DFT results

crystal	space group	system	theory	remark	result	measured
IrTe2	P-3m1	-	PBE+D3(BJ)	doubtful	average DOS within approximately ±0.4 eV of the Fermi level 0.531 states/eV per atom	-
trigonal Ta2NbCr3N6	P31m, no. 157	-	r2SCAN	-	average volume per atom 11.9 Å³ per atom	-
orthorhombic Ga3AsN2	Cmc2_1, no. 36	(110) face, 10.3 Å thin film	r2SCAN	-	⟨dNN⟩ 2.012 Å; z_max − z_min of the slab's atomic positions 9.405 Å; shortest interatomic distance 1.851 Å	-
CsCl	-	slab model of the (001) surface, slab thickness of about 11 Å	HSE06	-	calculated Eg^dir 5.748 eV	-
RuCoAl4	R-3m	neutral Co-on-Al antisite (10-fold site), 24-atom cell	PBEsol	-	average outward displacement of the defect's nearest neighbors -0.042 Å; maximum host-atom displacement 0.192 Å	-
rhombohedral Mg2CdZnS4	R-3m, no. 166	Cl(S) defect (next to 3 Cd and 3 Mg), 6.25% Cl doping	PBEsol	-	lattice constant a 3.695 Å; c 36.15 Å; mean distance between the dopant and its 6 nearest neighbours 2.764 Å; change in cell volume per atom 1.109 %	-
CuAu-type LiBi	-	(110) face, 9.4 Å thin film	PBEsol	-	specific surface energy 0.50 J m⁻²	-
orthorhombic GeSc2SeTe3	Imm2, no. 44	(100) face, 5.7 Å thin film	PW91	-	ionization energy 4.86 eV	-
trigonal In3Al3P3Sb2As	P31m, no. 157	-	LDA	-	average volume per atom 25.4 Å³ per atom	-
double perovskite LiLa2TaO6	-	(010) face, 11.5 Å thin film	PBEsol	-	calculated Eg^dir 3.534 eV	-
hexagonal Cu3Sn	P6_3/mmc, no. 194	(0001) face, 8.6 Å thin film	WC	-	average DOS within approximately ±0.2 eV of the Fermi level 0.274 states/eV per atom	-
alpha-cristobalite GeO2	P41212	-	PBE	-	lattice constant a 5.080 Å; c 7.314 Å	a = 4.99, c = 7.06 Å (α-cristobalite type)
ferroelectric LiNbO3	-	-	PET-OMat-S (machine-learned potential)	-	C44 46.15 GPa; ν (Hill average) 0.279; polycrystalline P-wave velocity 6.347 km s⁻¹; polycrystalline shear wave velocity 3.516 km s⁻¹; Debye temperature from elastic constants 523.5 K	C44 60.523 GPa (single crystal, constant electric field, ultrasonic), Poisson's ratio 0.261 (trigonal, single crystal, 298 K, Hill average of single-crystal constants, adiabatic, ultrasonic pulse), longitudinal speed of sound 7.43 km/s (single crystal, 290 K, at 500 MHz, pulse echo), transverse speed of sound 3.777 km/s (trigonal, single crystal, 293 K, Hill average of single-crystal constants, adiabatic, resonance), Debye temperature 571 K (from elastic constants, niobium-rich crystal)
monoclinic Ag2CO3	P2_1/m, no. 11	(001) face, 9.8 Å thin film	r2SCAN	-	specific surface energy 0.46 J m⁻²	-
rhombohedral Li2TaNbO6	R3, no. 146	Ti(Nb) defect, 1 out of 4	PBEsol	-	substitutional energy 1.85 eV	-
wurtzite CdSe	P6_3mc, no. 186	(10-10) face, 11.2 Å thin film	PBEsol	-	electron affinity χ 4.54 eV	CdSe (hexagonal, P63mc): electron affinity 4.95 eV